Relaxed structures from a DFT study of randomly placed Al atoms on Si sites in TiSi2 (Fddd); 2.9 per 100 lattice sites, or 4% of the Si sites

They can include metastable forms, forms that only their symmetry keeps from distorting, and reference structures, such as a clean host or a free molecule. Many lattices were held, and may come from another functional. Learned potentials proposed many of the starting structures, and made any amorphous part.

A periodic cell (6 Al, 134 Si and 70 Ti atoms), relaxed in PBEsol with the lattice free:
210
Lattice="-4.7703 -12.2819 4.2575 4.7757 4.1033 12.8055 -11.9381 8.1974 4.271" pbc="T T T"
Ti -3.613 -2.062 2.089
Si -1.149 -0.676 2.131
Si -1.216 -3.368 2.171
Si -3.566 0.657 2.155
Si -4.772 -10.926 4.22
Ti -4.774 -8.18 4.261
Si -2.388 -6.872 4.267
Si -4.78 -5.435 4.275
Ti -2.387 -4.154 4.284
Ti -7.163 -4.096 4.275
Si -4.746 -2.736 4.265
Al -2.39 -1.353 4.264
Si -7.169 -1.344 4.262
Ti -4.82 0.02 4.272
Ti 0.01 0.009 4.312
Si -7.178 1.344 4.281
Si -2.404 1.392 4.257
Si -9.554 2.755 4.273
Si -4.788 2.751 4.288
Ti -7.163 4.1 4.265
Si -9.545 5.433 4.262
Ti -5.959 -10.229 6.374
Al -8.36 -8.871 6.39
Si -3.571 -8.875 6.395
Si -10.71 -7.495 6.379
Si -5.994 -7.49 6.407
Ti -8.351 -6.072 6.393
Ti -3.576 -6.138 6.399
Si -10.742 -4.794 6.382
Si -5.955 -4.791 6.402
Si -1.184 -4.806 6.415
Si -8.351 -3.361 6.391
Si -3.561 -3.368 6.393
Ti -10.736 -2.038 6.385
Ti -5.974 -2.043 6.395
Si -13.132 -0.699 6.399
Si -8.356 -0.695 6.398
Si -3.601 -0.694 6.409
Si -10.743 0.713 6.403
Si -5.977 0.712 6.415
Si -1.214 0.674 6.39
Ti -13.128 2.051 6.414
Ti -8.361 2.054 6.41
Ti -3.589 2.053 6.414
Ti 1.161 2.065 6.418
Si -10.744 3.376 6.418
Si -5.971 3.398 6.401
Si -1.188 3.388 6.417
Si -8.35 4.808 6.4
Si -3.586 4.807 6.415
Ti -10.735 6.082 6.416
Ti -5.964 6.151 6.39
Ti -1.172 -2.058 6.45
Ti -14.293 -4.11 8.446
Si -4.753 -9.552 8.509
Ti -2.375 -8.179 8.537
Si -9.525 -6.863 8.506
Si -4.768 -6.845 8.531
Si -11.925 -5.433 8.515
Si -7.147 -5.423 8.531
Si -2.384 -5.428 8.534
Ti -9.536 -4.094 8.509
Ti -4.764 -4.078 8.531
Ti 0.004 -4.094 8.54
Si -11.929 -2.758 8.503
Si -7.157 -2.747 8.524
Si -14.337 -1.377 8.532
Si -9.548 -1.338 8.524
Si -4.777 -1.33 8.526
Si 0.006 -1.348 8.54
Ti -11.936 -0.002 8.534
Ti -7.168 0.007 8.536
Ti -2.418 0.027 8.5
Si -9.55 1.348 8.539
Si -4.781 1.349 8.545
Si 2.43 2.708 8.542
Si -11.936 2.761 8.547
Si -7.161 2.761 8.538
Si -2.396 2.77 8.535
Ti -9.55 4.112 8.537
Ti -4.78 4.105 8.536
Ti 0 4.094 8.544
Si -7.157 5.441 8.521
Si -2.391 5.446 8.543
Si -9.547 6.895 8.536
Ti -7.134 -8.172 8.579
Si -2.38 -2.712 8.566
Si -0.027 1.327 8.567
Si -11.971 5.459 8.56
Si -13.156 -4.775 10.623
Al -15.496 -3.406 10.64
Si -10.728 -3.374 10.625
Ti -13.087 -2.017 10.644
Al -8.371 8.864 10.646
Si -3.574 -7.478 10.668
Ti -5.964 -6.139 10.662
Ti -1.185 -6.139 10.666
Si -8.353 -4.792 10.654
Si -3.578 -4.799 10.663
Si -5.965 -3.38 10.658
Si -1.189 -3.389 10.67
Ti -3.611 -2.054 10.679
Ti -8.343 -2.036 10.651
Ti 1.235 -2.049 10.673
Si -10.734 -0.696 10.667
Si -5.963 -0.691 10.664
Al -1.193 -0.667 10.686
Si -13.124 0.716 10.666
Si -8.351 0.717 10.668
Si -3.554 0.705 10.665
Si 1.153 0.711 10.714
Ti -10.737 2.048 10.674
Ti -5.968 2.057 10.671
Ti -1.204 2.122 10.675
Si -8.356 3.381 10.666
Si -3.589 3.405 10.669
Si 1.2 3.4 10.668
Si -10.748 4.804 10.672
Si -5.968 4.818 10.664
Si -1.19 4.829 10.678
Ti -8.356 6.088 10.662
Ti -3.589 6.161 10.671
Si -10.717 7.503 10.703
Si -6.012 7.547 10.67
Ti -11.901 -4.104 12.721
Si -2.386 -6.845 12.795
Si -9.55 -5.427 12.794
Si -4.775 -5.429 12.788
Si 0.004 -5.402 12.79
Ti -7.159 -4.086 12.784
Ti -2.387 -4.085 12.794
Si -9.535 -2.753 12.767
Si -14.318 -2.717 12.786
Si -4.778 -2.744 12.804
Si -0.012 -2.701 12.792
Si -11.946 -1.369 12.803
Si -7.154 -1.331 12.789
Si -2.395 -1.343 12.828
Ti -9.543 0.003 12.798
Ti -4.774 0.014 12.798
Si -2.372 1.334 12.793
Si 2.388 1.346 12.824
Si -11.932 1.35 12.803
Si -7.157 1.351 12.8
Si -9.546 2.761 12.801
Si -4.774 2.766 12.798
Si -0.003 2.784 12.799
Ti -7.161 4.11 12.795
Ti -2.392 4.111 12.801
Ti 2.389 4.099 12.803
Si -9.55 5.438 12.805
Si -4.781 5.445 12.8
Si 0.021 5.489 12.828
Si -7.184 6.877 12.786
Si -2.386 6.864 12.8
Ti -4.746 8.182 12.803
Al -7.144 9.59 12.833
Ti 0.019 0.031 12.879
Ti -9.6 8.177 12.876
Si -1.19 -7.468 14.929
Ti -3.585 -6.128 14.917
Si -5.973 -4.788 14.912
Si -1.194 -4.788 14.928
Si -8.351 -3.369 14.914
Si -3.575 -3.378 14.919
Si 1.192 -3.384 14.93
Ti -10.677 -1.999 14.876
Ti -5.963 -2.035 14.929
Si -8.342 -0.689 14.928
Si -3.575 -0.69 14.935
Si -10.728 0.731 14.922
Si -5.959 0.724 14.928
Ti -8.344 2.064 14.927
Ti -3.583 2.06 14.929
Si -10.734 3.406 14.938
Si -5.966 3.403 14.93
Si -1.204 3.393 14.932
Si -8.346 4.821 14.935
Si -3.589 4.811 14.936
Ti -5.969 6.154 14.934
Si -3.58 7.496 14.946
Ti -1.195 -2.045 14.953
Si -13.103 -0.706 14.953
Si 1.199 -0.712 14.961
Si -1.203 0.717 14.963
Ti -1.228 6.13 14.95
Si -8.335 7.536 14.956
Si -5.96 8.893 14.969
Ti -8.38 10.268 15.012
Si -2.38 -5.433 17.035
Ti -4.798 -4.064 17.006
Si -2.407 -2.758 17.087
Si -7.16 -2.741 17.058
Si -9.562 -1.34 17.052
Si -4.777 -1.322 17.058
Ti -7.155 0.018 17.052
Ti -11.932 0.083 17.058
Si -9.536 1.361 17.05
Si -4.772 1.356 17.062
Si -7.16 2.774 17.063
Ti -9.546 4.12 17.068
Ti -4.779 4.107 17.071
Si -7.16 5.453 17.077
Si -9.542 6.871 17.089
Ti -7.16 8.212 17.109
Si -7.135 10.972 17.109
Ti -8.344 -2.026 19.193
Si -10.76 -0.705 19.162
Si -8.341 0.727 19.168
Ti -10.735 2.062 19.175

A periodic cell (6 Al, 134 Si and 70 Ti atoms), relaxed in PBEsol with the lattice free:
210
Lattice="-11.9306 -4.099 -0.0007 2.3829 -12.2863 8.5358 -2.3819 8.1881 12.7991" pbc="T T T"
Ti -10.745 -6.143 2.145
Si -8.355 -4.806 2.133
Si -10.738 -3.39 2.127
Ti -8.347 -2.043 2.127
Ti -3.587 -2.044 2.139
Si -5.96 -0.698 2.147
Si -1.2 -0.702 2.13
Si -5.973 -3.372 2.157
Si -1.204 -3.389 2.154
Si -9.537 -2.76 4.247
Si -11.935 -1.341 4.243
Si -2.376 1.333 4.248
Ti -9.549 -8.19 4.278
Ti -4.749 -8.165 4.33
Si -7.151 -6.868 4.255
Si -2.387 -6.859 4.268
Si -9.543 -5.444 4.268
Si -4.769 -5.429 4.287
Si 0 -5.443 4.269
Ti -11.927 -4.102 4.256
Ti -7.162 -4.101 4.276
Ti -2.384 -4.097 4.283
Si -4.769 -2.754 4.276
Si -0.004 -2.757 4.273
Si -7.159 -1.345 4.273
Si -2.385 -1.346 4.269
Ti -4.762 0.004 4.267
Ti -10.76 -2.063 6.333
Si -8.349 -11.584 6.414
Ti -10.742 -10.241 6.411
Ti -5.995 -10.219 6.417
Ti -1.157 -10.22 6.408
Si -8.355 -8.898 6.408
Si -3.57 -8.885 6.422
Si 1.195 -8.895 6.404
Si -10.744 -7.486 6.406
Si -5.975 -7.481 6.421
Si -1.187 -7.483 6.403
Ti -8.354 -6.144 6.403
Ti -3.578 -6.15 6.407
Si -10.741 -4.81 6.389
Si -5.969 -4.802 6.406
Si -1.192 -4.805 6.404
Si -8.369 -3.373 6.417
Si -3.581 -3.395 6.407
Ti -5.963 -2.055 6.406
Ti -1.196 -2.054 6.399
Si -8.342 -0.694 6.376
Si -3.576 -0.726 6.397
Si -10.717 0.665 6.413
Si -5.962 0.703 6.385
Si -1.185 0.707 6.389
Ti -3.578 1.984 6.382
Si -1.221 3.401 6.37
Si -9.546 -15.043 8.528
Si -7.156 -13.632 8.529
Si -2.406 -13.6 8.528
Ti -9.543 -12.293 8.531
Ti -0.001 -12.287 8.531
Si -7.163 -10.956 8.545
Si -4.758 -9.568 8.53
Si -9.548 -9.54 8.54
Si 0.001 -9.533 8.54
Ti -7.16 -8.201 8.541
Ti -2.38 -8.182 8.539
Si -9.547 -6.869 8.534
Si -4.773 -6.853 8.537
Si 0.004 -6.85 8.532
Si -11.931 -5.44 8.528
Si -7.159 -5.44 8.538
Si -2.386 -5.438 8.533
Ti -9.548 -4.154 8.535
Ti -4.775 -4.099 8.532
Ti 0 -4.101 8.534
Si -2.384 -2.759 8.53
Si -11.893 -2.737 8.499
Si -7.189 -2.743 8.541
Al -9.545 -1.357 8.523
Si -4.771 -1.354 8.534
Ti -11.966 0.02 8.52
Ti -7.117 0.004 8.514
Ti -2.38 0.005 8.522
Si -4.768 1.329 8.521
Si -9.528 1.394 8.539
Si -7.142 2.739 8.506
Si -2.41 2.777 8.491
Ti -4.794 -12.302 8.584
Si -2.383 -10.929 8.551
Ti -4.796 4.08 8.59
Si -10.752 -0.699 10.649
Si -8.354 0.64 10.62
Ti -1.225 2.026 10.595
Si -8.348 -12.997 10.657
Si -5.967 -11.573 10.681
Si -1.199 -11.576 10.663
Ti -8.352 -10.239 10.669
Ti -3.578 -10.227 10.682
Ti 1.192 -10.233 10.659
Si -10.741 -8.896 10.671
Si -5.961 -8.894 10.664
Si -1.196 -8.89 10.655
Si -8.351 -7.486 10.669
Si -3.576 -7.484 10.671
Si 1.205 -7.478 10.654
Ti -10.737 -6.14 10.667
Ti -5.965 -6.148 10.664
Ti -1.19 -6.14 10.658
Si -8.35 -4.81 10.673
Si -3.578 -4.799 10.658
Si -10.736 -3.355 10.669
Si -5.964 -3.395 10.658
Si -1.189 -3.387 10.665
Ti -8.329 -2.076 10.715
Ti -3.573 -2.054 10.659
Si -5.961 -0.717 10.674
Si -1.192 -0.715 10.655
Si -13.124 0.662 10.692
Si -3.57 0.7 10.66
Ti -10.772 2.024 10.675
Ti -5.932 2.018 10.663
Al -8.346 3.376 10.67
Si -3.58 3.385 10.68
Si -6.002 4.785 10.699
Ti -3.593 6.141 10.685
Ti 0.022 -8.206 12.74
Ti -9.537 0.031 12.745
Ti -7.16 -12.286 12.79
Si -9.536 -10.953 12.8
Si -4.768 -10.945 12.799
Si -7.157 -9.533 12.796
Si -2.366 -9.511 12.813
Ti -9.545 -8.204 12.798
Ti -4.771 -8.199 12.797
Si -7.16 -6.85 12.796
Si -2.392 -6.842 12.781
Si -0.008 -5.478 12.817
Si -9.541 -5.437 12.803
Si -4.77 -5.444 12.784
Ti -11.924 -4.158 12.796
Ti -7.16 -4.093 12.791
Ti -2.38 -4.098 12.788
Si -4.766 -2.753 12.782
Si 0.005 -2.781 12.797
Si -9.571 -2.702 12.839
Al -11.938 -1.373 12.79
Si -7.147 -1.346 12.798
Si -2.385 -1.341 12.796
Ti -4.76 0.008 12.801
Si -11.936 1.346 12.819
Si -7.189 1.363 12.792
Si -2.353 1.358 12.787
Si -9.562 2.749 12.818
Si -4.77 2.753 12.81
Ti -11.935 4.092 12.797
Ti -2.422 4.113 12.819
Si -9.532 5.408 12.792
Si -4.784 5.431 12.81
Si -2.388 6.847 12.806
Ti -7.142 4.105 12.866
Ti -10.707 -10.234 14.942
Ti -5.962 -10.237 14.92
Si -8.35 -8.909 14.921
Si -3.548 -8.876 14.946
Si -10.729 -7.49 14.934
Si -5.956 -7.489 14.923
Al -1.191 -7.514 14.938
Ti -8.347 -6.148 14.939
Ti -3.611 -6.124 14.931
Si -10.733 -4.818 14.944
Si -5.971 -4.802 14.914
Si -1.189 -4.795 14.932
Si -8.353 -3.405 14.936
Si -3.563 -3.384 14.913
Ti -5.924 -2.065 14.923
Ti -1.185 -2.048 14.927
Al -8.349 -0.689 14.946
Si -3.579 -0.708 14.94
Si -10.722 0.647 14.915
Si -5.996 0.683 14.942
Si -1.178 0.717 14.92
Ti -3.579 2.037 14.937
Ti -8.349 2.096 14.949
Ti -10.752 -2.087 15.001
Si -13.126 -0.702 14.955
Si -5.952 3.379 14.958
Ti -7.178 -8.174 17.018
Ti -4.746 -4.119 17.004
Si -7.184 -2.704 17.033
Si -9.546 -9.527 17.074
Si -9.537 -6.852 17.072
Si -4.789 -6.883 17.082
Si -0.001 -6.835 17.1
Si -11.932 -5.451 17.069
Si -2.378 -5.476 17.056
Si -7.147 -5.408 17.076
Ti -9.549 -4.101 17.074
Ti 0.005 -4.096 17.067
Si -11.938 -2.762 17.096
Si -2.379 -2.77 17.058
Si -9.55 -1.354 17.098
Si -4.778 -1.38 17.091
Ti -2.381 -0.009 17.068
Si -10.739 -8.9 19.203
Si -8.322 -7.507 19.196
Ti -10.73 -6.147 19.201
Ti -5.971 -6.144 19.204
Si -8.321 -4.784 19.21
Si -3.608 -4.785 19.186
Al -5.964 -3.392 19.189
Si -1.192 -3.395 19.197

A periodic cell (6 Al, 134 Si and 70 Ti atoms), relaxed in PBEsol with the lattice free:
210
Lattice="-11.9312 0.0025 -4.264 -2.3865 -12.2916 8.5361 -2.3913 8.1937 12.8018" pbc="T T T"
Ti -10.735 -2.065 -2.133
Si -8.355 -0.716 -2.132
Si -10.731 0.701 -2.112
Ti -9.566 -4.088 -0.058
Si -11.937 -5.433 -0.021
Si -11.928 -2.752 0.006
Si -7.179 -2.798 0.022
Si -9.554 -1.333 -0.002
Si -4.781 -1.349 -0.001
Ti -7.16 -0.063 0.006
Ti -2.417 -0.078 -0.015
Ti -11.929 0.013 0.016
Si -9.52 1.365 -0.013
Si -13.12 -7.487 2.105
Ti -10.737 -6.143 2.079
Al -8.337 -4.763 2.139
Si -10.693 -3.391 2.117
Ti -13.119 -2.046 2.142
Ti -8.34 -1.973 2.139
Ti -3.572 -2.044 2.128
Si -10.733 -0.701 2.138
Si -5.952 -0.71 2.131
Si -1.171 -0.675 2.122
Si -13.124 0.711 2.149
Si -3.554 0.738 2.105
Si -8.326 0.752 2.122
Ti -10.736 2.051 2.144
Si -13.092 -4.809 2.152
Si -5.988 -3.407 2.151
Ti -5.941 2.035 2.185
Si -13.12 3.394 2.157
Si -11.977 -9.558 4.236
Ti -4.739 -0.002 4.216
Ti -9.523 -8.211 4.26
Al -11.919 -6.815 4.285
Si -7.164 -6.812 4.255
Si -9.575 -5.463 4.274
Si -4.761 -5.439 4.28
Ti -7.125 -4.077 4.336
Ti -2.375 -4.099 4.273
Ti -11.925 -4.02 4.268
Si -9.512 -2.772 4.252
Si -4.755 -2.763 4.264
Si -11.926 -1.317 4.267
Si -7.128 -1.311 4.294
Si -2.38 -1.342 4.267
Ti -9.538 0.003 4.265
Si -2.391 1.336 4.3
Si -11.931 1.35 4.274
Si -7.17 1.361 4.268
Si -4.78 2.727 4.309
Si -9.548 2.763 4.264
Ti -11.938 4.113 4.285
Ti -7.165 4.112 4.289
Ti -10.762 -10.259 6.337
Ti -5.995 -10.27 6.342
Si -8.376 -11.57 6.419
Si -13.134 -8.886 6.374
Si -8.346 -8.895 6.386
Si -3.564 -8.915 6.388
Si -10.722 -7.539 6.441
Si -5.952 -7.536 6.406
Ti -8.348 -6.15 6.413
Ti -3.568 -6.145 6.41
Si -10.757 -4.835 6.383
Si -5.952 -4.836 6.424
Si -13.136 -3.382 6.407
Si -8.363 -3.395 6.421
Si -3.567 -3.389 6.406
Ti -10.736 -2.056 6.39
Ti -5.963 -2.118 6.407
Si -13.125 -0.704 6.398
Si -8.325 -0.691 6.415
Si -3.606 -0.692 6.393
Si -10.736 0.707 6.4
Al -5.966 0.678 6.408
Ti -13.127 2.05 6.406
Ti -8.388 2.07 6.403
Ti -3.553 2.067 6.431
Si -10.748 3.396 6.404
Si -5.972 3.401 6.416
Si -13.132 4.818 6.409
Si -8.361 4.814 6.411
Ti -13.159 -6.141 6.465
Si -7.161 -10.918 8.533
Al -2.407 -10.921 8.543
Al -9.553 -9.568 8.536
Ti -7.16 -8.158 8.545
Ti -2.396 -8.134 8.521
Si -9.56 -6.844 8.544
Si -4.778 -6.839 8.542
Si -7.166 -5.436 8.545
Ti -14.324 -4.095 8.538
Ti -9.558 -4.107 8.538
Ti -4.769 -4.091 8.541
Si -11.933 -2.757 8.529
Si -7.17 -2.767 8.546
Si -2.39 -2.751 8.537
Si -14.321 -1.34 8.53
Si -9.55 -1.347 8.532
Si -4.794 -1.323 8.521
Ti -11.936 0.003 8.531
Ti -2.387 0.002 8.537
Si -14.318 1.341 8.534
Si -9.55 1.328 8.537
Si -7.15 2.711 8.524
Si -11.938 2.756 8.528
Ti -14.324 4.101 8.533
Ti -9.547 4.088 8.532
Ti -4.777 4.099 8.544
Si -11.935 5.437 8.532
Si -7.167 5.429 8.542
Si -2.395 5.442 8.546
Si -14.317 6.843 8.539
Si -9.545 6.851 8.537
Al -4.776 -9.577 8.551
Si -14.304 -9.529 8.568
Ti -11.972 -8.171 8.557
Si -14.338 -6.852 8.563
Si -11.94 -5.435 8.554
Si -2.351 -5.428 8.551
Ti -7.186 -0.018 8.593
Si -4.77 1.347 8.56
Si -2.385 2.758 8.555
Si -13.135 3.384 10.647
Si -10.746 -8.879 10.693
Si -5.978 -8.888 10.709
Si -13.135 -7.478 10.695
Si -8.372 -7.52 10.673
Si -3.608 -7.509 10.673
Ti -10.748 -6.135 10.682
Ti -5.981 -6.143 10.679
Si -13.136 -4.795 10.676
Si -8.361 -4.805 10.673
Si -3.586 -4.809 10.671
Si -10.743 -3.383 10.669
Si -5.971 -3.39 10.67
Ti -13.125 -2.046 10.659
Ti -8.358 -2.047 10.67
Ti -3.588 -2.044 10.664
Si -10.743 -0.708 10.666
Si -5.963 -0.707 10.68
Si -13.122 0.71 10.661
Si -8.362 0.709 10.681
Si -3.584 0.71 10.667
Ti -10.744 2.043 10.652
Ti -5.971 2.044 10.677
Si -8.355 3.384 10.667
Si -3.584 3.391 10.674
Si -10.737 4.796 10.653
Si -5.977 4.798 10.672
Ti -8.367 6.133 10.676
Ti -3.593 6.145 10.673
Si -5.99 7.475 10.654
Ti -3.577 -10.237 10.774
Ti -4.777 -8.195 12.832
Si -7.169 -6.857 12.809
Si -11.94 -6.843 12.816
Si -14.33 -5.431 12.819
Si -9.55 -5.435 12.81
Si -4.783 -5.437 12.811
Ti -11.933 -4.093 12.802
Ti -7.165 -4.096 12.802
Si -14.313 -2.755 12.782
Si -9.549 -2.758 12.799
Si -4.775 -2.76 12.797
Si -11.941 -1.335 12.798
Si -7.162 -1.348 12.801
Ti -14.316 0.003 12.784
Ti -9.546 -0.009 12.801
Ti -4.771 -0.003 12.799
Si -7.159 1.333 12.797
Si -11.914 1.368 12.796
Si -9.541 2.735 12.782
Si -4.776 2.751 12.802
Ti -7.162 4.092 12.806
Si -4.78 5.412 12.802
Ti -8.362 -6.151 14.942
Ti -13.133 -6.138 14.941
Si -10.745 -4.799 14.936
Si -5.979 -4.805 14.936
Si -13.13 -3.375 14.924
Si -8.362 -3.391 14.932
Si -3.586 -3.385 14.931
Ti -5.97 -2.053 14.922
Ti -15.499 -2.041 14.87
Ti -10.742 -2.04 14.922
Si -13.144 -0.673 14.942
Si -8.351 -0.711 14.928
Si -3.579 -0.711 14.923
Si -10.734 0.71 14.926
Si -5.962 0.705 14.927
Ti -8.318 2.026 14.931
Ti -3.585 2.041 14.925
Si -5.965 3.39 14.941
Si -3.582 4.809 14.934
Si -5.976 -7.479 14.951
Ti -3.592 -6.143 14.952
Si -15.535 -4.76 14.955
Si -11.934 -2.757 17.046
Si -4.788 -1.341 17.048
Si -7.171 -5.441 17.072
Ti -14.295 -4.106 17.072
Ti -9.556 -4.089 17.07
Ti -4.78 -4.094 17.063
Si -7.158 -2.756 17.051
Si -9.558 -1.332 17.054
Ti -7.163 0.004 17.053
Si -4.771 1.341 17.067
Si -6.005 -3.383 19.197
